Simulation summary

* Ba2TiVS6 (P-3m1): PET-OMat-S (machine-learned potential) volume 23 Å³/atom
* In2Ga2SSe3 (P3m1), +3% biaxial strain in the (0001) plane: PET-OMat-S+D3(BJ) (machine-learned potential) volume 27 Å³/atom
* rhombohedral Ni2Cu5 (R-3m): SevenNet-0 (machine-learned potential) volume 11 Å³/atom
* CdZnTe2 (P3m1): DFT-PBE volume 33 Å³/atom